First-principles data

revM06 predicts that a neutral Sb-on-In antisite (site 2 of 3) in In3AlAs2Sb2 (P1) (32-atom cell) has a theoretical widest gap near the Fermi level of 1.601 eV and a theoretical gap between filled and empty levels of 1.601 eV.
HSE06+D3(BJ) gives O<sub>i</sub> (q = 0) in PtSn<sub>3</sub>S<sub>5</sub>Te<sub>3</sub> (Cm, No. 8) (cell size N<sub>atoms</sub> = 24) a density of states within about 0.4 eV of the Fermi level of 0.102 states/eV per atom.
DFT (LDA) gives Ga<sub>3</sub>In<sub>3</sub>Zn<sub>2</sub>Sr<sub>2</sub> (C2, No. 5) (remark: doubtful: it includes the strain energy of another functional's geometry) an energy of mixing from SrZnIn3 and SrZnGa3 in the I4mm structure of 28.18 meV/atom.
DFT (r2SCAN) predicts that Si<sub>O</sub> in Ru<sub>2</sub>SrO<sub>6</sub> (P-31m, No. 162) (16.7% Si doping) has a lattice constant a of 5.590 Å, a lattice constant c of 4.372 Å, a mean distance from the doped site to its 2 nearest neighbours of 1.980 Å and a change in volume per atom of -4.183 %.